With PET-OMAD-S+D3(BJ) (machine-learned potential), we obtain for an atomically thin sheet of gallium monosulfide (uniaxially strained in-plane by +0.75%, normal to a shortest lattice vector) a strain energy per atom of 0.349 meV atom⁻¹ and a uniaxial membrane stress (negative in compression) of 0.581 N/m.
With PET-OMat-S (machine-learned potential), we obtain for Ni4GeSi in No. 26 ((100) plane strained biaxially by -1.6%) a strain energy per atom of 4.437 meV atom⁻¹ and a half-trace of the in-plane stress tensor (compression negative) of -4.069 GPa.